First-principles data

Compound  System  Theory  Remark  Transition-state enthalpy at 298 K (relative to the separated reactants, singlet path, step 1 of 2) [kJ/mol]
gas-phase reaction Si(CH3)3(N(CH3)2) + Si(NH2)4 → Si(CH3)3(NH2) + Si(NH2)3(N(CH3)2)  second reactant: a molecular model of an amino group; surface modeled: silicon nitride  PBE0-D3(BJ)//ωB97X-D3(BJ)  not checked against measurements  108.9